Calculated properties

| crystal | symmetry | system | theory | result |
|---|---|---|---|---|
| Nb3In | No. 123 | - | r2SCAN meta-GGA | formation energy -0.1 eV/atom |
| KCo2Ge2 | I4/mmm | double counting: fixed, bands: r2scan, kelvin: 600 | r2SCAN+DMFT at 600 K with a fixed double counting, paramagnetic | paramagnet's gap by DMFT 0.0 eV; mass enhancement by DMFT 1.29; electronic heat capacity coefficient γ by DMFT, per formula unit 8.4 mJ/(mol K²); paramagnet's largest lasting local moment along one axis by DMFT 0.13 μB; largest instantaneous local moment along one axis by DMFT 1.40 μB |
| chalcopyrite CuBSe2 | No. 122 | - | r2SCAN meta-GGA | formation energy -0.2 eV/atom |
| CaMgCu2As2 | P21/m | - | r2SCAN meta-GGA | magnetic moment 0.0 μB/atom |